Formula & Symmetry & Method & Net magnetic moment [μB/atom] \\
\hline
Ba2CoSbO6 & No. 15 & r2SCAN+U & 0.0 \\
PbFCl-type CaHBr & - & r2SCAN+rVV10 & 0.0 \\